formula & space group & system & theory & result \\
\hline
Ta₂Ru₅Co & P4/mmm, no. 123 & neutral Ru monovacancy (VRu) (next to 8 Ru and 4 Ta), 32-atom simulation cell & r2SCAN & average outward displacement of the defect's nearest neighbors -0.025 angstrom; greatest distance moved by any host atom 0.042 angstrom \\
Pd₄Cd₄Bi & C2/m, no. 12 & - & r2SCAN & D(E) averaged from about 0.4 eV below to about 0.4 eV above E_F 0.356 states/eV per atom \\